Calculated properties

Within DFT-r2SCAN, sulvanite Cu3VS4 [P-43m] (remark: signs depend on the cell's orientation) is found to have a piezoelectric strain tensor component d<sub>14</sub> of -4.6 pC/N.